Simulation summary

HSE06 (partly with r2SCAN force constants) + T-matrix run on 4H-SiC [P6_3mc], substitutional Pb impurity at the C site (PbC), 4H phase, neutral defect on the C h site (remark: not checked against measurements; from a small supercell, whose images affect the defect strongly) finished: frequency of the lowest phonon-scattering resonance, sharp or broad, determined from scattering phase shifts = 3.0 THz